C11H12ClFN2O2 [P-1] by r2SCAN+rVV10 => ratio of bulk modulus to shear modulus 2.07, longitudinal elastic wave velocity (v_l) 3.78 km/s, transverse elastic wave velocity v_t 2.05 km/s, mean sound velocity v_m 2.28 km/s, Debye temp. 323 K, minimum lattice thermal conductivity 0.99 W/mK